Crystal  System  Functional  Remark  Activation energy from the adsorbed state [eV]  Transition-state energy relative to the separated reactants [eV]  Backward activation energy E<sub>a</sub>,b [eV]  Overall reaction barrier, taken as the greatest climb from any state to one after it [eV]
Si(110), with one H on each top Si atom  etch step H2O2(g) → H2O (near the surface, with no covalent bond to it) + O (on the site's own Si and its neighbour Si), with the surface's Si-Si (the named bond) parted (the first reaction of H2O2 near the Si-Si chain bond of (*Si)(*SiH)2SiH), 1.25 nm² cell  r²SCAN+rVV10  this method missed its lab check on barriers; another bond may react more easily  0.80  0.60  5.42  0.80